Compound & Space group & Case & Method & Remark & Result \\
\hline
Y$_2$TaPd$_9$ & P4/mmm & neutral B interstitial defect (B$_\text{i}$), 24-atom cell & OFR2 & - & density of states within about 0.4 eV of the Fermi level 0.555 states/eV per atom \\
AuCrTe$_2$ & R$\bar{3}$m & - & r2SCAN & - & lattice constant a 4.048 Å; lattice constant c 24.02 Å; density 7.367 g/cm³; mean distance to the nearest neighbour 2.616 Å; shortest distance between two atoms 2.575 Å \\
NbPd (101) surface & P4/mmm & 13.8 Å film & HSE06 & - & calculated band gap 0.00 eV \\
Co$_2$PdAl$_3$ (110) surface & P4/mmm & 4.0 Å film & r2SCAN & - & magnetic moment 0.41 μB per atom \\
YCo$_2$Ge$_2$ & Cmme & - & PBEsol & - & density of states within about 0.4 eV of the Fermi level 0.748 states/eV per atom \\
HfTaS2Se2 & #156 & P substitutional on S (P(S)) (next to 3 Hf), 1 out of 8 & r2SCAN-L & - & density of states within about 0.4 eV of the Fermi level 0.373 states/eV per atom \\
Cs$_2$GeCl$_5$Br (100) surface & I4mm & 11.0 Å film & LDA & - & calculated band gap 1.92 eV \\
V$_2$W (10$\bar{1}$0) surface & P$\bar{3}$m1 & 11.0 Å film & LDA & doubtful: it includes the strain energy of another functional's geometry & surface energy 3.25 J/m² \\
TaWMo$_4$Al$_2$ & R$\bar{3}$m & - & PBEsol & - & bulk modulus 226 GPa \\
V$_7$Ge & I4/mmm & - & PBEsol & - & elastic constant C33 268.9 GPa; elastic constant C44 46.91 GPa; Poisson's ratio (Hill average) 0.373; longitudinal speed of sound in a polycrystal 6.264 km/s; transverse speed of sound in a polycrystal 2.822 km/s; elastic Debye temperature 402.2 K \\
ordered Si$_{0.5}$Sn$_{0.5}$ & C2 & - & HSE06 & - & calculated widest gap near the Fermi level 0.388 eV; calculated gap between filled and empty levels 0.388 eV \\
HfP$_2$O$_6$F$_2$ & P$\bar{3}$m1 & - & SevenNet-0+D3(BJ) (machine-learned potential) & - & formation energy -2.82 eV per atom \\